[PBEsol on HSE06 geometries] monoclinic zirconia, F-La pair (F(O)–La(Zr)), S = 1/2 center of charge +1 and roughly C1 symmetry, on the O site coordinated by 3 Zr at 2.09 Å on average (remark: a lower, rearranged state exists): total net spin on fluorine atoms = 0.00 electrons, total net spin on lanthanum atoms = 0.03 electrons, total net spin on oxygen atoms = 0.99 electrons, total net spin on zirconium atoms = -0.02 electrons
[DD-PBE0 on HSE06 geometries] HfZrO4 [Pc], F on O's site next to Sr on Hf's site, polar orthorhombic phase, Hf and Zr in alternate (001) planes, charge 0, spin 1/2, on the O site with 2 Hf and 1 Zr at a mean 2.11 Å, about C1 symmetry (remark: this charge is never the stable one; the defect's images may have set the spin's place): total net spin on fluorine atoms = 0.00 electrons, total net spin on hafnium atoms = -0.03 electrons, total net spin on oxygen atoms = 1.03 electrons, total net spin on strontium atoms = 0.01 electrons, total net spin on zirconium atoms = -0.01 electrons
[r²SCAN on HSE06 geometries] o-hafnium oxide [Pca21, no. 29], F-vacancy pair (F(O)–V(O)), q = 0, S = 1/2, 3-fold and 4-fold coordinated O sites with mean Hf–O distances of 2.10 and 2.18 Å, approximate C1 symmetry (remark: the electron may be partly the host's own): total net spin on fluorine atoms = 0.05 electrons, total net spin on hafnium atoms = 0.69 electrons, total net spin on oxygen atoms = 0.26 electrons